Simulation summary

Within r2SCAN+rVV10, HgGeAsBr in P3m1 is found to have a quadrupole coupling size (As) of 80.3 MHz, a highest NQR line (As) of 40.1 MHz, a field gradient Vzz (Br) of 5.33 ×10²¹ V/m², a field gradient's asymmetry (Br) of 0.00, a quadrupole coupling size (Br) of 39.8 MHz and a highest NQR line (Br) of 19.9 MHz.